Simulation summary

Q: What does PBEsol give for Ru substituting for Ag in AgAlO2 (space group Pna21) (1 in 8)?
A: The ΔE_sub is 3.12 eV.

Q: What does r2SCAN give for As substituting for Ge (next to 5 Ge, 2 Mo and 3 Ti) in TiMo2Ge6 (space group C222) (1 in 24)?
A: The ΔE_sub is 0.17 eV.

Q: What does r²SCAN+rVV10 give for substitutional Nb on the Mo site (Nb_Mo) in TaWMo2Co12 (space group P-6m2, hexagonal) (1 out of 6) (remark: doubtful: it includes the strain energy of another functional's geometry)?
A: The ΔE_sub is -0.73 eV.

Q: What does PBEsol give for substitutional Ni on the Fe site (Ni_Fe) (4-fold site) in Fe3B2 (space group P4/mbm, tetragonal) (1 out of 24)?
A: The ΔE_sub is -0.01 eV.

Q: What does BEEF-vdW give for substitutional Ba on the La site (Ba_La) in LaRhP (space group I41md, tetragonal) (1 out of 10) (remark: doubtful: it includes the strain energy of another functional's geometry)?
A: The ΔE_sub is 1.49 eV.

Task: estimate the r²SCAN+D3(BJ) result for substitutional In on the Mg site (In_Mg) in MgSnPAs (space group I212121, orthorhombic) (1 out of 10).
Answer: ΔE_sub 1.64 eV

Q: What does MACE-MPA-0 (machine-learned potential) give for substitutional Au on the Pt site (Au_Pt) in cubic Laves phase YbPt2 (1 out of 16)?
A: The ΔE_sub is 0.43 eV.

Task: estimate the HSE06 result for substitutional W on the vanadium site (W_V) in MgVO3 (space group Cmcm, orthorhombic) (1 out of 8).
Answer: ΔE_sub 3.99 eV

Q: What does MACE-MPA-0 (machine-learned potential) give for substitutional Sb on the Cd site (Sb_Cd) in CdZn3O4 (space group I-42m, tetragonal) (1 out of 4)?
A: The ΔE_sub is 1.22 eV.

Task: estimate the PET-MAD-S 1.6 (machine-learned potential) result for substitutional Hg on the Ga site (Hg_Ga) (12-fold site) in Y7Ga3N2 (space group P2/m, monoclinic) (1 out of 6).
Answer: ΔE_sub 0.22 eV

Task: estimate the HSE06 result for Ti substituting for Ta in Ta2WMo2Si3 (space group C2/c) (1 in 8).
Answer: ΔE_sub -0.46 eV

Q: What does optPBE-vdW give for substitutional Hg on the Zn site (Hg_Zn) in BaZnP2O7 (space group P-1, triclinic) (1 out of 4) (remark: doubtful: it includes the strain energy of another functional's geometry)?
A: The ΔE_sub is 2.90 eV.

Q: What does r²SCAN+D3(BJ) give for substitutional P on the Te site (P_Te) (6-fold site) in hexagonal Sb2Te (space group P-3m1, trigonal) (1 out of 12)?
A: The ΔE_sub is 0.69 eV.

Task: estimate the HSE06 result for substitutional Sn on the Sb site (Sn_Sb) (6-fold site) in super-Cmcm InSb (1 out of 12) (remark: doubtful).
Answer: ΔE_sub 0.38 eV

Q: What does r²SCAN+rVV10 give for substitutional Sb on the Se site (Sb_Se) in Ag2InGaSe2Te2 (space group C2, monoclinic) (1 out of 8) (remark: doubtful: it includes the strain energy of another functional's geometry)?
A: The ΔE_sub is 1.54 eV.

Q: What does PBEsol give for substitutional Hf on the Zr site (Hf_Zr) in Zr2Pd9Al (space group P4/mmm, tetragonal) (1 out of 4)?
A: The ΔE_sub is -0.15 eV.